Calculated properties

When sulfur in an interstitial position in elemental ruthenium (Ru) (space group P6_3/mmc, hexagonal) (under 1 bar of S2, if no compound forms) is calculated with RPBE on rescaled r²SCAN geometries (remark: not checked against measurements; the small cell strains the interstitial, raising its energy), the log10 of the sulfur solubility (atoms per host atom) at 100 °C is -51.5, the log10 of the sulfur solubility (atoms per host atom) at 400 °C is -31.0 and the log10 of the sulfur solubility (atoms per host atom) at 800 °C is -21.4.

When interstitial S in RhSi (space group Pnma) (under 1 bar of S2, if no compound forms) is calculated with r2SCAN meta-GGA (remark: not checked against measurements), the log10 of the sulfur solubility (atoms per host atom) at 100 °C is -47.0, the log10 of the sulfur solubility (atoms per host atom) at 400 °C is -28.6 and the log10 of the sulfur solubility (atoms per host atom) at 800 °C is -20.0.